Calculated properties

With transition-state theory on optB88-vdW//r²SCAN+rVV10 (no better than guessing on published processes), we obtain for the initial uptake of bis(ethylcyclopentadienyl)ruthenium after the inhibitor trimethoxy(propyl)silane (100 Pa; a layer with a one-molecule gap in each cell wherever it stays) on bare Ru(0001) vs. methylated amorphous SiO2 standing in for SiOCH, σ(Si-CH3) = 2.8 nm⁻², σ(OH) = 1.4 nm⁻² (precursor at 10 Pa) (remark: r2SCAN+rVV10 missed its lab check on sticking probabilities; first steps on ideal surfaces, not a film's selectivity; one patch of a glass that a learned potential made; the limits are for a further step that takes 1 s or no time; the slab may have a lower form; this approach missed its lab check on selectivity; uptake on SiOCH may be too high) a lower limit of log10 of the uptake rate on Ru(0001) over that on SiOCH (150 °C) of 14.4 and a upper limit of log10 of the uptake rate on Ru(0001) over that on SiOCH (150 °C) of 18.1.